K2Cu9Se8 (C2/m), element: K by a learned potential, harmonic, on a structure that the potential relaxed and DFT didn't → lowest optical phonon at Γ (negative if imaginary) by a learned potential 23 cm⁻¹, highest phonon at Γ without the LO shift by a learned potential 329 cm⁻¹, lowest phonon among the waves that double the cell (negative if imaginary) by a learned potential 11 cm⁻¹, most imaginary phonon (negative, or 0 if there is none) by a learned potential 0 cm⁻¹, top of the phonon spectrum by a learned potential 333 cm⁻¹, mean phonon frequency by a learned potential 134 cm⁻¹
tetragonal PbCrO₄ (I4₁/amd) by r²SCAN+rVV10 → magnetic moment 0.00 μB per atom